Computed values

A surface Si atom (bonded to H and 2 Si, and to Ge of the adsorbate; level with the adsorbate-free surface's top heavy atom) beside reacted GeCl4 (split into Cl3Ge (on Si) and Cl (on Si)) on H-terminated Si(100)-(2×1) (one H per dimer atom) (adsorption density 0.85 nm⁻²) was studied in r2SCAN on r2SCAN+rVV10 geometries (remark: other products may be lower), where its net Bader charge of the silicon atom in the ground state equals 0.72 e and its Bader charge on Si in the core-hole state, including the charge of the hole equals -0.46 e. the aqueous-phase hydrolysis of the Si-O linkage by H<sub>3</sub>O⁺ in the Si(OSiH<sub>3</sub>)<sub>2</sub>(OH)-OSiH<sub>3</sub> cluster representing SiO<sub>2</sub> (explicit solvation by 3 further H2O, 1 mol dm⁻³ etchant, by an associative mechanism) was studied in LC-ωPBE-D3(BJ)/SMD//B3LYP-D4 (remark: this method missed its lab check; in ωB97M-V/SMD it lies below a neighboring minimum, so is no barrier from that side; probably too high, as the hydronium must stay beside the bond), where its free energy of the hydrogen-transfer transition state TS2 with respect to the isolated reactants at 25 °C equals 83.2 kJ mol⁻¹. Within optB88-vdW//rev-vdW-DF2, formation of cyclo[C(CH<sub>2</sub>CH<sub>3</sub>)CH<sub>2</sub>CH<sub>2</sub>CHCH]* and H* from cyclo[C(CH<sub>2</sub>CH<sub>3</sub>)CH<sub>2</sub>CH<sub>2</sub>CH<sub>2</sub>CH]* on the NiAl(110) facet with Al/Ni termination (remark: not checked against measurements) is found to have a ΔE of reaction with adsorbates at infinite separation of 0.59 eV. an isolated pair of neutral B and Os atoms (lowest electronic state found, relative to the separate atoms) was studied in scalar-relativistic CCSD(T) (remark: not checked against measurements; lacks spin-orbit coupling, which matters here), where its energy relative to the separated atoms at R = 0.7 Å equals 189.9 eV, its energy relative to the separated atoms at R = 0.8 Å equals 111.0 eV, its energy relative to the separated atoms at R = 0.9 Å equals 65.50 eV, its energy relative to the separated atoms at R = 1 Å equals 38.41 eV, its energy relative to the separated atoms at R = 1.1 Å equals 20.96 eV and its energy relative to the separated atoms at R = 1.2 Å equals 10.40 eV. CH<sub>3</sub>CH<sub>2</sub>OH(ads) → CH<sub>3</sub>CHOH(ads) + H(ads) on the Ir(111) surface was studied in optB88-vdW//rev-vdW-DF2 (remark: not checked against measurements), where its ΔE of reaction with adsorbates at infinite separation equals -0.18 eV. H bound to the Ta vacancy in hexagonal TaN in #187 (H adjacent to 2 Ta and 4 N) was studied in r2SCAN, where its nearest H–Ta separation equals 1.81 Å, its nearest H–N separation equals 2.24 Å and its d(H–V_Ta) with the vacancy at the nearest ideal Ta site equals 1.47 Å. Within PBEsol, B2 ScCu in Pm-3m (r2SCAN structure) is found to have a ρλ at constant λ of 9.68 ×10⁻¹⁶ Ω m². Within rev-vdW-DF2, CH<sub>3</sub>C(O)<sub>2</sub>CHC(CH<sub>3</sub>)O(ads) → CH<sub>3</sub>C(O)<sub>2</sub>CHC(CH<sub>2</sub>)O(ads) + H(ads) on the Rh(211) surface (remark: this method missed its lab check) is found to have a transition-state energy relative to the adsorbed reactant of 0.31 eV.